Calculated properties

magnesium adatom on tungsten (100); r2SCAN+rVV10 (remark: this method missed its lab check on barriers; the program warned about an electronic state; the slab's magnetism may be an artefact); Ea for hopping along the second-fastest diffusion direction: 0.706 eV